First-principles data

| Compound | Case | Method | Remark | Result |
|---|---|---|---|---|
| amorphous oxide with a metal composition of In:Ga:Zn = 2:1:2 | In atom (bonded to 4 O and 1 H; to 5 O without the defect; 2.10 Å from the defect) at an O vacancy holding one H (charge +1; as H on metal; the missing O was bonded to 3 In; nearest metals In at 2.1 Å, In at 2.1 Å, In at 2.6 Å, In at 3.3 Å and Zn at 3.5 Å) | HSE06 on r2SCAN geometries | such values missed their lab check, which had only other elements; a learned potential made the glass; the sign means little, as η is near 1 | ¹¹⁵In NMR quadrupolar coupling parameter C_Q 117 MHz |
| gas-phase association complex of MoOF4 and cyclo-(NHSiH2NHSiH2) preceding formation of MoO(NHSiH2NHSiH2F)F3 | singlet; second reactant: a molecular model of a silazane ring of two Si; surface modeled: silicon nitride | ωB97X-D3(BJ) | - | net charge of the first reactant fragment from Hirshfeld population analysis -0.13 e |
| perovskite LaScO3 | stress-free, space group Pnma | r2SCAN+rVV10 | not checked against measurements | effective number of nearest neighbors around Sc 6; largest deviation of Sc from its ideal lattice site 0.00 Å; largest deviation of O from its ideal lattice site 0.58 Å |
| slab of Si(110) whose top-layer atoms are each capped with one H | etch step (*Si)(*SiH)2SiH + HF(g) + H2O(g) → (*Si)(*SiH)SiHF + *SiH2 + H2O(g) (HF breaking the Si-Si chain bond, with H2O as the proton's relay), computational cell spanning 1.25 nm² in the surface plane | HSE06-D3(BJ)//r2SCAN+rVV10 | its k-points omit Γ, so the gap may be too wide | theoretical thin-slab bandgap (before the etch step, surface states included) 2.51 eV; highest occupied level of the slab relative to the vacuum level before reaction -5.54 eV; slab LUMO energy vs. vacuum before the reaction step -3.03 eV; theoretical Eg of the thin slab at the TS, surface states included 2.27 eV; theoretical post-step slab gap (thin slab, incl. surface states, free of gaseous products) 2.49 eV; position of the slab's highest occupied electronic level after the step and loss of any gaseous product (vacuum level set to zero) -5.67 eV |
| InGaZnO4 quenched into the amorphous state at 3 K ps⁻¹ | Zn atom (bonded to 4 O; 2.74 Å from the defect) at an O vacancy (charge +2; the missing O was bonded to 1 In, 1 Ga and 1 Zn; nearest metals Ga at 2.2 Å, In at 2.3 Å, Zn at 2.3 Å, Zn at 2.7 Å and Zn at 3.2 Å) | r2SCAN | not checked against measurements; a learned potential made the glass; without the cell's charged background, about 0.2 eV higher per unit of positive charge; with the core hole its sign may differ | initial-state contribution to the Zn 1s binding energy shift from the average over Zn atoms in the defect-free film -0.09 eV; Zn 1s binding energy shift in the initial-state approximation, relative to the same atom without the defect -0.17 eV |
| SiI4 on fluorinated m-HfO2(-111), surface F density 18.3 × 10¹⁴ cm⁻² | 0.76 intact molecules per nm² | rev-vdW-DF2//r2SCAN+rVV10 | not checked against measurements; the surface is metastable, as it has a lower form | adsorption energy (negative if bound) -0.46 eV |
| wurtzite CoO(0001) with 5.7 bridging OH per nm² (a model of cobalt's native oxide) | reaction OH* + H2 → H* + H2O, 1.40 nm² cell | optB88-vdW//r2SCAN+rVV10 | r2SCAN+rVV10 missed its lab check on barriers; this method nearly closes the oxide's gap | activation energy from the adsorbed state 0.32 eV; transition-state energy relative to the separated reactants 0.24 eV |
| surface reaction CH3CHO_ads → CH3CO_ads + H_ads on single-crystal Ir(211) | - | harmonic transition-state theory on rev-vdW-DF2 | this method missed its lab check on barriers | 200 °C forward rate constant, log10(k/s⁻¹) 13.0; 300 °C forward rate constant, log10(k/s⁻¹) 13.0; 400 °C forward rate constant, log10(k/s⁻¹) 13.0; log10 of the reverse reaction rate per site in s⁻¹ at unit coverages and 300 °C 4.4; reactive sticking coefficient at 300 °C (log10) 0.0 |
| acetic acid adsorbed on amorphous SiO2 with 4.1 F per nm² | 0.69 intact molecules per nm² | r2SCAN+rVV10 | one small patch, and a learned potential made the glass; the surface is metastable, as it has a lower form | Bader charge on the adsorbate (net, positive for electron loss) 0.00 e; vacuum energy level shift on adsorption -0.16 eV |
| aluminium nitride | Al-site W (W_Al), in the q = +3 charge state | r2SCAN | - | W displacement from the ideal lattice site 0.06 Å |
| elementary step *BOC(CH3)(CHC(CH3)(O)) → *acac + *B over Ru(10-11) | acac: acetylacetonate | optB88-vdW//rev-vdW-DF2 | not checked against measurements | ΔE_rxn (species adsorbed separately) -0.03 eV |
| amorphous oxide with a metal composition of In:Ga:Zn = 3:1:2 | O atom (bonded to 1 In and 3 Zn; 3.35 Å from the defect) at an O vacancy holding one H (charge +1; as H on metal; the missing O was bonded to 2 In and 2 Zn; nearest metals Zn at 1.9 Å, In at 2.1 Å, In at 2.9 Å, Zn at 3.1 Å and Ga at 3.1 Å) | HSE06 on r2SCAN geometries | such values missed their lab check; a learned potential made the glass; the sign means little, as η is near 1 | ¹⁷O quadrupolar coupling constant C_Q -2.87 MHz |